Simulation summary

Cr$_{2}$OSI$_{2}$ [Pmm2] by r2SCAN+rVV10 => largest spin moment on one atom 3.104 μB
ilmenite-type manganese titanate, -4.5% biaxial strain parallel to (0001), zero out-of-plane strain by PBE+U => largest spin moment on one atom 4.527 μB; vs experimental value: unstrained MnTiO3 (I, R-3): ordered moment = 4.55 μB (for Mn, neutron diffraction)
AgMn3O2F6 [P21/c] by PBE+U => largest spin moment on one atom 4.120 μB
Ti$_{7}$Cu$_{3}$Al$_{4}$ [P4mm], biaxial ε$_{∥}$ = -1%, (001) plane by DFT (PBE) (remark: doubtful) => largest spin moment on one atom 0.299 μB
FeCo$_{3}$S$_{8}$ [R$\bar{3}$], biaxial ε$_{∥}$ = +2%, (0001) plane by HSEsol => largest spin moment on one atom 1.056 μB
rhombohedral BiFeO3 [R3c] by r2SCAN+rVV10 => largest spin moment on one atom 3.969 μB; vs experimental value: ordered moment = 3.8 μB (for Fe, approximate)
Gd$_{2}$Ni$_{4}$Si$_{5}$ [Cmcm] by PBE+U => largest spin moment on one atom 6.990 μB
MnGeTe$_{2}$ [Pmmm] by DFT (PBEsol) => largest spin moment on one atom 4.055 μB
KGdPdO3 [C2/m] by PBE+U => largest spin moment on one atom 6.840 μB
Cs$_{2}$Cu$_{2}$Cl$_{3}$I$_{3}$ [Cm] by HSEsol => largest spin moment on one atom 0.561 μB
BeMnPCl [Cm] by rev-vdW-DF2 => largest spin moment on one atom 3.907 μB
NaMnH$_{3}$ [Pm$\bar{3}$m], biaxial ε$_{∥}$ = +0.75%, (111) plane by HSE06 hybrid DFT (remark: not the ground state) => largest spin moment on one atom 4.203 μB
CsInVO4 [Imm2] by r2SCAN meta-GGA => largest spin moment on one atom 0.870 μB
NbV4Ni4P4 [I4/m] by DFT (PBE) => largest spin moment on one atom 0.000 μB
Cu$_{3}$CrF$_{6}$ [I4/mmm] by PBE+U => largest spin moment on one atom 3.020 μB
Fe$_{3}$PtNi [P4mm], +2.4% strain along [001], no Poisson relaxation by DFT (PBEsol) => largest spin moment on one atom 2.794 μB, uniaxial stress, positive in tension 6.098 GPa
Mn$_{3}$FeNi$_{4}$ [P4/mmm], +2% biaxial strain parallel to (001), zero out-of-plane strain by DFT (PBEsol) => largest spin moment on one atom 3.474 μB, mean in-plane stress, positive in tension 6.423 GPa
FeVBO$_{4}$ [Pnma] by r2SCAN meta-GGA => largest spin moment on one atom 3.790 μB
CoFe$_{2}$O$_{4}$ (cobalt ferrite) [Fd$\bar{3}$m], -3% biaxial strain parallel to (001), zero out-of-plane strain by PBE+U => largest spin moment on one atom 4.336 μB
Mn$_{3}$CuP$_{2}$O$_{9}$ [P$\bar{1}$] by r2SCAN meta-GGA => largest spin moment on one atom 4.530 μB
SrCaHfRuO$_{6}$ [F$\bar{4}$3m] by DFT (PBE) (remark: doubtful) => largest spin moment on one atom 1.403 μB
Na$_{2}$FeInF$_{7}$ [Imma] by PBE+U => largest spin moment on one atom 3.770 μB
CdCrF$_{5}$ [C2/c] by PBE+U => largest spin moment on one atom 2.900 μB
CdFeNiO$_{4}$ [Cmcm] by PBE+U => largest spin moment on one atom 4.140 μB